First-principles data

compound & system & functional & remark & result \\
\hline
2H polytype of MoS₂ (P63/mmc) with arsenic replacing 6.25% of the sulfur (2.3×10²¹ dopant atoms per cm³) & bulk layered material, ordered neutral dopants, lattice constants fixed at pristine r2SCAN+rVV10 values, SOC neglected & r2SCAN on r2SCAN+rVV10 geometries & not checked against measurements; the band is ill-defined at some k-points & spectral weight of the unfolded band at the Fermi surface 59 %; projection of the band onto As atoms at the Fermi surface 9.7 %; projected weight of the undoped band on the atom to be replaced, at the Fermi surface 2.4 % \\
Si₃Ge:In (P-4m2, [In] = 1.9×10²⁰ cm⁻³, 1.56% of Ge sites) & chemically ordered alloy, periodic neutral impurities, r2SCAN lattice of the undoped host, spin-orbit coupling neglected & LAK on r2SCAN geometries & not checked against measurements & spectral weight of the unfolded band at the Fermi surface 61 %; projection of the band onto In atoms at the Fermi surface 6.3 %; projected weight of the undoped band on the atom to be replaced, at the Fermi surface 0.5 % \\
InP (F-43m) with Ge replacing 3.7% of the P atoms (7.3×10²⁰ cm⁻³) & periodic impurity array (q = 0), undoped r2SCAN+rVV10 latt. params., w/o SOC & TASK on r2SCAN geometries & not checked against measurements & spectral weight of the unfolded band at the Fermi surface 66 %; projection of the band onto Ge atoms at the Fermi surface 16 %; projected weight of the undoped band on the atom to be replaced, at the Fermi surface 2.8 % \\
2H-MoSe₂ (space group P63/mmc) with Re replacing 3.12% of the Mo atoms (5.0×10²⁰ cm⁻³) & bulk layered material, ordered neutral dopants, lattice constants fixed at pristine r2SCAN+rVV10 values, SOC neglected & r2SCAN on r2SCAN+rVV10 geometries & not checked against measurements & spectral weight of the unfolded band at the Fermi surface 74 %; projection of the band onto Re atoms at the Fermi surface 12 %; projected weight of the undoped band on the atom to be replaced, at the Fermi surface 2.4 % \\
cubic SiC (3C, F-43m) with 3.12% of the carbon atoms replaced by boron (1.5×10²¹ cm⁻³) & without spin-orbit coupling, periodic arrangement of neutral dopant atoms, undoped bulk r2SCAN cell dimensions & r²SCAN & not checked against measurements & spectral weight of the unfolded band at the Fermi surface 61 %; projection of the band onto B atoms at the Fermi surface 15 %; projected weight of the undoped band on the atom to be replaced, at the Fermi surface 2.3 % \\
P63mc phase of ZnO incorporating 2.6×10²¹ Sb atoms per cm³ in place of 6.25% of its Zn atoms & periodic array of neutral dopants, at the undoped r2SCAN lattice, site symmetry 1, no spin-orbit coupling & LAK on r2SCAN geometries & not checked against measurements; another form is close in energy, and other methods may prefer it & spectral weight of the unfolded band at the Fermi surface 66 %; projection of the band onto Sb atoms at the Fermi surface 12 %; projected weight of the undoped band on the atom to be replaced, at the Fermi surface 2.7 % \\
Al-doped 4H-SiC (P6₃mc, 3.0×10²¹ cm⁻³, 6.25% of Si sites substituted) & periodic supercell, dopant charge state q = 0, h site next to 4 C, undoped r2SCAN cell parameters, site point group 3m, SOC not included & r²SCAN & not checked against measurements; another form is close in energy, and other methods may prefer it & spectral weight of the unfolded band at the Fermi surface 67 %; projection of the band onto Al atoms at the Fermi surface 7.3 %; projected weight of the undoped band on the atom to be replaced, at the Fermi surface 1.7 % \\
heavily indium-doped silicon (Fd-3m, 3.12% of sites substituted, 1.5×10²¹ cm⁻³) & without spin-orbit coupling, periodic arrangement of neutral dopant atoms, undoped bulk r2SCAN cell dimensions & LAK on r2SCAN geometries & not checked against measurements & spectral weight of the unfolded band at the Fermi surface 60 %; projection of the band onto In atoms at the Fermi surface 15 %; projected weight of the undoped band on the atom to be replaced, at the Fermi surface 3.1 % \\
silicon (space group Fd-3m) substitutionally doped with indium to 7.7×10²⁰ atoms/cm³ (1.56 atomic percent) & without spin-orbit coupling, periodic arrangement of neutral dopant atoms, undoped bulk r2SCAN cell dimensions & LAK on r2SCAN geometries & not checked against measurements & spectral weight of the unfolded band at the Fermi surface 67 %; projection of the band onto In atoms at the Fermi surface 12 %; projected weight of the undoped band on the atom to be replaced, at the Fermi surface 1.6 % \\
beta-Ga₂O₃ (C2/m) containing 1.6×10²¹ hydrogen atoms per cubic centimeter in place of 2.78% of its oxygen atoms & neutral dopant in a periodic supercell, site coordinated by 3 Ga (1 tetrahedral), undoped r2SCAN lattice parameters, Cs site symmetry, without SOC & TASK on r2SCAN geometries & not checked against measurements; another form is close in energy, and other methods may prefer it & spectral weight of the unfolded band at the Fermi surface 70 %; projection of the band onto H atoms at the Fermi surface 0.6 %; projected weight of the undoped band on the atom to be replaced, at the Fermi surface 1.4 % \\
InGaZnO₄ (space group R3m) doped with 1.4×10²¹ cm⁻³ Nb on 11.1% of the In sites & gallium and zinc occupying different crystal layers, neutral dopant superlattice, r2SCAN cell parameters of the undoped host, site symmetry m (Cs), SOC excluded & r²SCAN & not checked against measurements; another form is close in energy, and other methods may prefer it & spectral weight of the unfolded band at the Fermi surface 75 %; projection of the band onto Nb atoms at the Fermi surface 14 %; projected weight of the undoped band on the atom to be replaced, at the Fermi surface 3.0 % \\
2H-WS₂ (space group P63/mmc) with N replacing 2.08% of the S atoms (7.7×10²⁰ cm⁻³) & bulk layered material, ordered neutral dopants, lattice constants fixed at pristine r2SCAN+rVV10 values, SOC neglected & TASK on r2SCAN+rVV10 geometries & not checked against measurements & spectral weight of the unfolded band at the Fermi surface 58 %; projection of the band onto N atoms at the Fermi surface 10 %; projected weight of the undoped band on the atom to be replaced, at the Fermi surface 0.7 % \\
β-Ga2O3 (C2/m) with Br on 5.56% of the O sites (3.2×10²¹ cm⁻³) & periodic array of neutral dopants, site beside 3 Ga (1 of them tetrahedral), at the undoped r2SCAN lattice, no spin-orbit coupling & TASK on r2SCAN geometries & not checked against measurements; forms that distort the whole host were lower & spectral weight of the unfolded band at the Fermi surface 70 %; projection of the band onto Br atoms at the Fermi surface 1.9 %; projected weight of the undoped band on the atom to be replaced, at the Fermi surface 3.0 % \\
cubic SiC (3C, F-43m) with 3.12% of the carbon atoms replaced by tellurium (1.5×10²¹ cm⁻³) & without spin-orbit coupling, periodic arrangement of neutral dopant atoms, undoped bulk r2SCAN cell dimensions & TASK on r2SCAN geometries & not checked against measurements & spectral weight of the unfolded band at the Fermi surface 54 %; projection of the band onto Te atoms at the Fermi surface 5.3 %; projected weight of the undoped band on the atom to be replaced, at the Fermi surface 0.9 % \\
ZnO (P63mc) with H on 6.25% of the O sites (2.6×10²¹ cm⁻³) & periodic array of neutral dopants, at the undoped r2SCAN lattice, site symmetry 3m, no spin-orbit coupling & LAK on r2SCAN geometries & not checked against measurements; another form is close in energy, and other methods may prefer it & spectral weight of the unfolded band at the Fermi surface 59 %; projection of the band onto H atoms at the Fermi surface 2.1 %; projected weight of the undoped band on the atom to be replaced, at the Fermi surface 3.5 % \\